DFT results

* rhombohedral KRuBi2O6 in R3: DFT-PBEsol reflectance R at λ = 589 nm 19.87 %, n at 589 nm 2.144, n at 193 nm 1.670, imaginary part of the refractive index at 193 nm 1.721
* cubic Hf3Sn in Pm-3m: MVS reflectance R at λ = 589 nm 56.50 %, n at 589 nm 1.978, imaginary part of the refractive index at 589 nm 3.053, n at 193 nm 2.240, imaginary part of the refractive index at 193 nm 2.105
* MnP-type RuP, under 12 GPa: DFT-PBEsol reflectance R at λ = 589 nm 46.36 %, n at 589 nm 4.034, imaginary part of the refractive index at 589 nm 2.177, n at 193 nm 2.687, imaginary part of the refractive index at 193 nm 2.676
* tetragonal TiZrCN in P4mm: OFR2 reflectance R at λ = 589 nm 33.88 %, n at 589 nm 2.412, imaginary part of the refractive index at 589 nm 1.717, n at 193 nm 2.018, imaginary part of the refractive index at 193 nm 1.973
* tetragonal Pd9CoSn2 in P4/mmm: DFT-PBEsol reflectance R at λ = 589 nm 67.37 %, n at 589 nm 2.588, imaginary part of the refractive index at 589 nm 4.342, n at 193 nm 1.315, imaginary part of the refractive index at 193 nm 1.668
* tetragonal Nb5Mo3 in P4/mmm: DFT-r2SCAN reflectance R at λ = 589 nm 59.41 %, n at 193 nm 1.007, imaginary part of the refractive index at 193 nm 3.038
* BaLaFeNbO6 in I-4: DFT-r2SCAN reflectance R at λ = 589 nm 11.98 %, n at 589 nm 2.044, imaginary part of the refractive index at 589 nm 0.151, n at 193 nm 2.006, imaginary part of the refractive index at 193 nm 1.023
* MgAl2O4 spinel in Fd-3m, uniaxially strained by +0.75% along [111]: DSH reflectance R at λ = 589 nm 5.100 %, n at 589 nm 1.583, imaginary part of the refractive index at 589 nm 0.000, n at 193 nm 1.674, imaginary part of the refractive index at 193 nm 0.000 [lab value: unstrained MgAl2O4 (spinel, Fd-3m): refractive index 1.71 (single crystal, at 589 nm, refractometer)]